DFT results

According to PBEsol ΔSCF on r2SCAN+rVV10 geometries, a Ta atom (in C8H24N4Ta; bonded to 4 N, and to 2 Ir of the surface) of the adsorbed product of the step Ta(NMe2)5 → Ta(NMe2)4* + NMe2* on bare Ir(111) (coverage 0.98 per nm²) (remark: its lab check passed, but had no case like this; its calibration, in a metal, may not carry over; the product may have lower forms; less sure for a transition metal in a compound) has an E$_B$(Ta 4f7/2) (E$_F$ = 0, calibrated to one experimental line) of 23.84 eV.